Compound; Symmetry; System; Functional; Remark; Result
(110)-oriented Ir₅Rh surface; Amm2, #38; d_slab = 3.5 Å; HSE06; -; work function 4.91 eV
(010)-oriented alpha-Bi₂Rh surface; -; d_slab = 6.8 Å; HSEsol+SOC; doubtful: the gap is so narrow that the bands may be crossed or inverted; computed smallest direct gap 0.174 eV
(010)-oriented Au₂Ca₃Sr₄ surface; C2/m, #12; d_slab = 4.1 Å; BEEF-vdW; -; computed band gap 0.00 eV
In4AlAs5; I-4; Hg substituting for In, 1 in 16; WC; doubtful: it includes the strain energy of another functional's geometry; substitution energy 1.14 eV